Simulation summary

With DFT-PBE, we obtain for O<sub>4</sub>SiTi (P2, no. 3) (biaxially strained by +1.2% in the (001) plane) a calculated bandgap of 3.8 eV.
With DFT-PBEsol, we obtain for AlAs<sub>2</sub>In<sub>2</sub>Sb (P3m1, no. 156) (biaxially strained by -0.8% in the (0001) plane) (remark: without LO-TO splitting) a highest-frequency Γ mode without LO–TO splitting of 342 cm-1.
With DFT-PBEsol, we obtain for SrZn2Sb2 (P-3m1) (+1.5% uniaxial strain along [11-20]) (remark: doubtful) a mean density of states in a window of roughly ±0.2 eV centred on E<sub>F</sub> of 0.050 states/eV per atom.
With HSEsol, we obtain for InNaO<sub>4</sub>Sn (Pmc2<sub>1</sub>, no. 26) (using the CuInSnO<sub>4</sub> cell parameters) a calculated bandgap of 3.2 eV.
Calculations on AuNiSi<sub>4</sub> (P4/mmm, no. 123) with PET-OMat-S (machine-learned potential) yield an elastic tensor component C<sub>11</sub> of 142.4 GPa, an elastic tensor component C<sub>12</sub> of 88.08 GPa, an elastic tensor component C<sub>13</sub> of 109.8 GPa, an elastic tensor component C<sub>33</sub> of 157.5 GPa and an elastic tensor component C<sub>44</sub> of -16.63 GPa.
With PET-OMat-S (machine-learned potential), we obtain for TaNbC2 (Pmm2) an isotropic shear modulus μ (Hill approximation) of 103.4 GPa, a VRH-averaged elastic modulus E of 275.0 GPa, a Poisson's ratio (Hill) of 0.330, a longitudinal wave velocity of the polycrystalline aggregate of 6.204 km s⁻¹, a transverse acoustic velocity v<sub>T</sub> in polycrystalline form of 3.124 km s⁻¹ and a Debye temperature Θ<sub>D</sub> from the average sound velocity of 459.8 K.
With MACE-MPA-0 (machine-learned potential), we obtain for Al<sub>2</sub>CaO<sub>6</sub>Ti (P4/mmm, no. 123) a softest optical mode frequency at q = 0 (negative if unstable) of -321.1 cm-1.
With DFT (r2SCAN), we obtain for Al4Zr2C5 (R-3m) (+0.75% biaxial strain in the (0001) plane) a mean density of states in a window of roughly ±0.4 eV centred on E<sub>F</sub> of 0.151 states/eV per atom, an energy difference ΔE with respect to the unstrained lattice of 1.972 meV per atom and an average of the two in-plane principal stresses (tension taken as positive) of 3.512 GPa.
With DFT-PBEsol, we obtain for FeNiBi2 (Cmmm) (+2.4% uniaxial strain along [100]) a maximum first-shell bond length around nickel of 2.786 Å and an average transverse strain of -0.837 %.
Calculations on Ag<sub>2</sub>AlAsCo<sub>2</sub> (P3m1, no. 156) with rSCAN (remark: doubtful: it includes the strain energy of another functional's geometry) yield an E<sub>form</sub> of 0.1 eV atom⁻¹.
With DFT-PBEsol, we obtain for AlBa<sub>2</sub>O<sub>6</sub>Ta (P4/mmm, no. 123) (biaxially strained by -1% in the (100) plane) a calculated bandgap of 0.9 eV.
Calculations on BiS<sub>3</sub>Sb (C2, no. 5) (biaxially strained by +3% in the (001) plane) with r2SCAN+D4 yield a directionally averaged hole effective mass (harmonic mean) of 0.960 m₀, an energy difference ΔE with respect to the unstrained lattice of 4.815 meV per atom and an average of the two in-plane principal stresses (tension taken as positive) of 0.905 GPa.
Calculations on ordered In<sub>0.75</sub>Al<sub>0.25</sub>Se (I-42m, no. 121) with PET-OMat-S (machine-learned potential) yield an E<sub>form</sub> of -0.6 eV atom⁻¹.
With SevenNet-0 (machine-learned potential), we obtain for GaAl2BAs4 (P3m1) an E<sub>form</sub> of -0.2 eV atom⁻¹.
Calculations on WCoGe (P-62m) (spins ferromagnetic) with DFT (r2SCAN) (remark: doubtful: it includes the strain energy of another functional's geometry) yield an E<sub>form</sub> of 0.1 eV atom⁻¹.
With DFT (r2SCAN), we obtain for ordered Ge<sub>0.5</sub>Si<sub>0.5</sub>C (P3m1, no. 156) (biaxially strained by +1% in the (0001) plane) an energy difference ΔE with respect to the unstrained lattice of 3.821 meV per atom and an average of the two in-plane principal stresses (tension taken as positive) of 5.438 GPa.